Q: What does HSE06 (partly with r²SCAN force constants) + T-matrix and Boltzmann transport give for the point defect Sb_B in c-BN (+2 charge state, 1 × 10²⁰ defects per cm³, excluding phonon scattering by free carriers) (remark: the same calculation in r2SCAN missed its lab check on dopants that give free carriers; the defect's scattering is probably a little low; from a small supercell, whose images affect the defect strongly)?
A: The avg. phonon-defect scattering rate (ΔIFC only, f = 3 THz) is 0.16 ns⁻¹, the avg. phonon-defect scattering rate (ΔIFC only, f = 4 THz) is 0.52 ns⁻¹, the avg. phonon-defect scattering rate (ΔIFC only, f = 6 THz) is 3.2 ns⁻¹, the avg. phonon-defect scattering rate (ΔIFC only, f = 8 THz) is 14 ns⁻¹, the avg. phonon-defect scattering rate (ΔIFC only, f = 12 THz) is 150 ns⁻¹ and the avg. phonon-defect scattering rate (ΔIFC only, f = 16 THz) is 130 ns⁻¹.

Task: estimate the optB88-vdW//rev-vdW-DF2 result for the reaction 1/4 NiSi(s) + SiHCl3(g) → 1/4 NiSi2(s) + 3/4 SiCl4(g) + 1/2 H2(g) (remark: not checked against measurements).
Answer: electronic energy of reaction 0.03 eV, free energy of reaction, ΔGr, at 200 °C and a partial pressure of 1 bar for each gas -0.04 eV, free energy of reaction, ΔGr, at 300 °C and a partial pressure of 1 bar for each gas -0.05 eV and free energy of reaction, ΔGr, at 400 °C and a partial pressure of 1 bar for each gas -0.06 eV

Task: estimate the HSE06 on r²SCAN geometries result for a Ga atom (bonded to 4 O at 1.83 to 1.86 Å) in amorphous oxide with a metal composition of In:Ga:Zn = 1:1:2 (pristine, quenched model 6) (remark: such values missed their lab check; a learned potential made the glass).
Answer: ⁷¹Ga C_Q -14.6 MHz

Task: estimate the LAK on r²SCAN geometries result for an O vacancy (charge +1; the missing O was bonded to 2 Ga and 1 Zn; nearest metals Ga at 1.6 Å, Ga at 1.9 Å, Zn at 2.1 Å, Zn at 3.8 Å and Ga at 3.8 Å) in amorphous oxide with a metal composition of In:Ga:Zn = 1:3:2 (remark: not checked against measurements; a learned potential made the glass; this form is never the stable one in HSE06).
Answer: standard deviation σ of the entire In, Ga and H hyperfine pattern in ESR 50.3 mT, standard deviation σ of the entire In, Ga and H hyperfine pattern in ESR after removing the nucleus with the largest contribution 23.1 mT and PR_spin (fraction of cell, ≈170 atoms) 0.048

Q: What does PW6B95-D3(BJ)//ωB97X-D3(BJ) give for the gas-phase reaction CoCp(CO)2 + Si(OH)4 → Co(OSi(OH)3)(CO)2 + CpH (second reactant: a molecular model of a silanol, in a model with no Si-H; surface modeled: silica) (remark: not checked against measurements)?
A: The activation enthalpy ΔH‡ at 298 K for the triplet pathway from isolated reactants is 92.0 kJ/mol.

Q: What does HSE06 hybrid DFT give for the point defect C_O in ZnO (energetically preferred configuration in each charge state) (remark: not checked against measurements)?
A: The transition level ε(-1/0) measured from the VBM is 2.23 eV, the rate of change with pressure of ET − EV for the (0/-1) level is -1 meV/GPa and the pressure dependence of the (0/-1) level depth below EC, d(EC − ET)/dP is 17 meV/GPa.

Q: What does DD-r²SCAN give for the (Al_Y–H_i) defect complex in bixbyite Y2O3 (energetically preferred configuration in each charge state) (remark: the supercell may bias an open shell's anisotropy; not checked against measurements)?
A: The (dE_f/dε_∥)_min over orientations, (001) biaxial strain, tension positive, q = +2, EF = E_VBM is 7 meV/%, the biaxial strain coefficient of the defect formation energy ((001) plane, tensile positive), highest value over all orientations, charge state +2, Fermi energy at the valence-band edge is 80 meV/%, the dE_f/dε for uniaxial stress ∥ [110] (ε > 0 in tension, q = +2, EF = E_VBM, min. over orientations) is -58 meV/% and the maximum strain derivative of the defect formation energy over orientations, uniaxial tension along [110], charge state +2, Fermi level at the VBM is 65 meV/%.

Q: What does rev-vdW-DF2 give for an ordered monolayer of C6H6O (R-OH → RO* + H*, R = phenyl, H* on a surface anion) on pristine α-Al2O3(0001) (2-molecule cell, 5.11 molecules/nm²) (remark: this kind of calculation missed its lab check)?
A: The molecular layer thickness, taken as the vertical distance from the uncoated surface's top atom to the layer's top atom, H not counted is 6.2 Å.

Task: estimate the r²SCAN+rVV10 result for Al_3 on the α-cristobalite SiO2(101) surface, surface F concentration 4.9 nm⁻² (lowest-energy 3D or upright configuration).
Answer: smallest Al-Al separation within the cluster 2.49 Å, nearest-neighbour distance to surface F 3.45 Å, Σq_Bader over the cluster atoms 0.08 e, μ_spin(cluster), Hirshfeld 0.9 Bohr magnetons and E_adh, frozen free-cluster reference (positive = bound) 0.22 eV

Q: What does r2SCAN meta-GGA give for Au-site In at the energy barrier top for 1/6[11-2] shear on (111) in Au (#225)?
A: The Bader charge of In at the site nearest the fault plane is 0.96 e, the shortest interatomic distance from In at the site adjacent to the fault plane (closest site) is 2.861 Å, the Q_Bader(In), far from the fault is 0.98 e, the distance between In and its closest neighboring atom, far from the fault is 2.922 Å and the defect relaxation volume away from the fault, in the bulk-like region is 3.1 Å³.

Task: estimate the r²SCAN+rVV10 result for the reaction butanal → C4H7O* + H* (by C-H scission) on bare C54-TiSi2(001) slab (cell footprint 1.57 nm²) (remark: this method missed its lab check on barriers; other bonds change too; the adsorbed molecule has a nearly broken bond; the slab has a lower form).
Answer: activation energy from the adsorbed state 0.81 eV

Q: What does r2SCAN meta-GGA give for an O atom (bonded to 2 Ga and 1 Zn; 3.64 Å from the defect) at interstitial H (charge -1; as a hydroxyl; nearest metals Ga at 2.3 Å, Zn at 2.8 Å, Ga at 3.0 Å, Ga at 3.1 Å and Ga at 3.1 Å) in amorphous gallium zinc oxide with an atomic Ga:Zn ratio of 5:1 (remark: such values missed their lab check; a learned potential made the glass; metals trap two of the electrons, and in HSE06 such forms are almost never as stable as charge +1)?
A: The nuclear quadrupole coupling constant C_Q of ¹⁷O is 5.07 MHz and the EFG asymmetry parameter η is 0.58.

Task: estimate the r²SCAN on HSE06 geometries result for the (As_Si–N_i) defect complex in 4H-SiC (4H polytype, charge +1, spin 1/2, on the quasi-cubic site of Si, about C1 symmetry, nucleus: C with 4 Si at 1.85 to 1.90 Å, 2.76 Å from the atom with the most spin).
Answer: Voronoi spin population of the atom 0.025 electrons

Task: estimate the ωB97X-D3(BJ) result for gaseous TeHEt⁻ (doublet, in loosely held pieces, anion of: ethylhydridotellurium).
Answer: zero-point energy correction 1.775 eV

Q: What does HSE06 hybrid DFT give for the point defect Mg_In in ordered In0.75Al0.25As (#215) (alloy with ordered site occupancies) (remark: not checked against measurements)?
A: The highest thermodynamically stable charge state is 0.00 e and the lowest stable net charge is -1 e.

Task: estimate the r²SCAN+rVV10 result for SiHCl3 adsorbate on a substrate-free MoS2 monolayer (0.72 intact molecules per nm²).
Answer: net QTAIM charge of the adsorbate 0.00 e and VL shift upon adsorption -0.24 eV